{"formula": "scandium hafnium nitride (ScHfN)", "sg": "P3m1, No. 156", "case": "neutral scandium vacancy, supercell size: 27 atoms", "xc": "r2SCAN-L", "density of states within about 0.4 eV of the Fermi level [states/eV per atom]": 0.705}
{"formula": "tantalum titanium carbide (Ta2Ti3C5)", "sg": "Immm, No. 71", "case": "(001) slab, 7.7 Å thick film", "xc": "r2SCAN+D3(BJ)-ATM", "surface energy [J/m2]": 3.83}
{"formula": "InAl3AsSb3(010) surface", "sg": "Cm, No. 8", "case": "10.8 Å thick film", "xc": "r2SCAN", "surface energy [J/m2]": 0.56}
{"formula": "YZr3Al8 intermetallic", "sg": "P3m1, No. 156", "xc": "PBEsol", "density of states within about 0.4 eV of the Fermi level [states/eV per atom]": 0.424}